We ran DFT (r2SCAN) on monoclinic Pt6Sr2GeSi (C2/m) and found that its Re εr at 633 nm wavelength is -0.33 and its optical dielectric constant (imaginary part, 633 nm) is 21.
When tetragonal MoTi2Mg (P4/mmm) is calculated with DFT (r2SCAN), the Re εr at 633 nm wavelength is 2.6 and the optical dielectric constant (imaginary part, 633 nm) is 22.
We ran DFT (r2SCAN) on hexagonal Al9Ni2Sr (P6/mmm) and found that its Re εr at 633 nm wavelength is -0.92 and its optical dielectric constant (imaginary part, 633 nm) is 43.
We ran DFT (r2SCAN) on Ag5Au2Zn5 (C2/m) and found that its Re εr at 633 nm wavelength is -17 and its optical dielectric constant (imaginary part, 633 nm) is 7.4.
When Ti2Nb4Mo3 (P-3m1) is calculated with DFT (r2SCAN), the Re εr at 633 nm wavelength is -2.3 and the optical dielectric constant (imaginary part, 633 nm) is 24.
We ran DFT (r2SCAN) on hexagonal Ga5CuSc3 (P-62m) and found that its Re εr at 633 nm wavelength is 3.4 and its optical dielectric constant (imaginary part, 633 nm) is 23.
When Cu6Au5Zn (Immm) is calculated with DFT (r2SCAN), the Re εr at 633 nm wavelength is -11 and the optical dielectric constant (imaginary part, 633 nm) is 5.7.
When orthorhombic SnZn2Ca2 (Cmmm) is calculated with DFT (r2SCAN), the Re εr at 633 nm wavelength is -10 and the optical dielectric constant (imaginary part, 633 nm) is 14.
When cubic Al18Ta2Mg3 (Fd-3m) is calculated with DFT (r2SCAN), the Re εr at 633 nm wavelength is -9.7 and the optical dielectric constant (imaginary part, 633 nm) is 38.
We ran DFT (r2SCAN) on orthorhombic Pd2ScSi (Cmcm) and found that its Re εr at 633 nm wavelength is 3.5 and its optical dielectric constant (imaginary part, 633 nm) is 18.
We ran DFT (r2SCAN) on monoclinic AlNi2Mg2 (C2/c) and found that its Re εr at 633 nm wavelength is -7.2 and its optical dielectric constant (imaginary part, 633 nm) is 17.
We ran DFT (r2SCAN) on tetragonal BiPd5Mg4 (P4/mmm) and found that its Re εr at 633 nm wavelength is -11 and its optical dielectric constant (imaginary part, 633 nm) is 13.
When orthorhombic Rh6Mo5W (Cmmm) is calculated with DFT (r2SCAN), the Re εr at 633 nm wavelength is -4.1 and the optical dielectric constant (imaginary part, 633 nm) is 42.
When orthorhombic GaZnCuRu (Pmmm) is calculated with DFT (r2SCAN), the Re εr at 633 nm wavelength is -0.16 and the optical dielectric constant (imaginary part, 633 nm) is 9.6.
When Mg5NiAu6 (Immm) is calculated with DFT (r2SCAN), the Re εr at 633 nm wavelength is -22 and the optical dielectric constant (imaginary part, 633 nm) is 21.
When orthorhombic WTa2Ge6 (C222) is calculated with DFT (r2SCAN), the Re εr at 633 nm wavelength is 20 and the optical dielectric constant (imaginary part, 633 nm) is 32.
We ran r2SCAN+rVV10 on orthorhombic AuAgTe2 (Immm) and found that its Re εr at 633 nm wavelength is 0.76 and its optical dielectric constant (imaginary part, 633 nm) is 14.
When cubic Pb6Ba2Li (Fm-3m) is calculated with DFT (r2SCAN), the Re εr at 633 nm wavelength is -8.3 and the optical dielectric constant (imaginary part, 633 nm) is 30.
We ran DFT (r2SCAN) on orthorhombic MoCeN3 (Pnma) and found that its Re εr at 633 nm wavelength is 8.2 and its optical dielectric constant (imaginary part, 633 nm) is 16.
When Eu5Cd2Sb5F (Cmcm) is calculated with r2SCAN+rVV10, the Re εr at 633 nm wavelength is 12 and the optical dielectric constant (imaginary part, 633 nm) is 5.3.
When Pd4Au4Sn (I4/mmm) is calculated with DFT (r2SCAN), the Re εr at 633 nm wavelength is -6.3 and the optical dielectric constant (imaginary part, 633 nm) is 16.
When tetragonal ordered LiMg0.5Hg1.5 (P4/mmm) is calculated with DFT (r2SCAN), the Re εr at 633 nm wavelength is -22 and the optical dielectric constant (imaginary part, 633 nm) is 16.
When orthorhombic RuMoSi (Pnma) is calculated with DFT (r2SCAN), the Re εr at 633 nm wavelength is 6.1 and the optical dielectric constant (imaginary part, 633 nm) is 37.
When orthorhombic AuYbSi (Imm2) is calculated with DFT (r2SCAN), the Re εr at 633 nm wavelength is 3.7 and the optical dielectric constant (imaginary part, 633 nm) is 15.
We ran DFT (r2SCAN) on orthorhombic Pt4Sb (Imma) and found that its Re εr at 633 nm wavelength is -1.9 and its optical dielectric constant (imaginary part, 633 nm) is 33.
When tetragonal ZrY4N5 (I4/m) is calculated with DFT (r2SCAN), the Re εr at 633 nm wavelength is 3.0 and the optical dielectric constant (imaginary part, 633 nm) is 0.38.
When trigonal SnInPd4Y2 (P-3m1) is calculated with DFT (r2SCAN), the Re εr at 633 nm wavelength is -5.1 and the optical dielectric constant (imaginary part, 633 nm) is 6.8.
When rhombohedral PdLiF6 (R-3) is calculated with DFT (r2SCAN), the Re εr at 633 nm wavelength is 2.2 and the optical dielectric constant (imaginary part, 633 nm) is 1.6.
When Mg2Ir3Si (Cmmm) is calculated with DFT (r2SCAN), the Re εr at 633 nm wavelength is 1.1 and the optical dielectric constant (imaginary part, 633 nm) is 16.
When orthorhombic Bi2Sn5Y3 (Cmmm) is calculated with r2SCAN+rVV10, the Re εr at 633 nm wavelength is -9.1 and the optical dielectric constant (imaginary part, 633 nm) is 24.
We ran DFT (r2SCAN) on UGeSe (I4/mmm) and found that its Re εr at 633 nm wavelength is 3.8 and its optical dielectric constant (imaginary part, 633 nm) is 12.
We ran r2SCAN+rVV10 on triclinic CaSb3 (P-1) and found that its Re εr at 633 nm wavelength is 14 and its optical dielectric constant (imaginary part, 633 nm) is 28.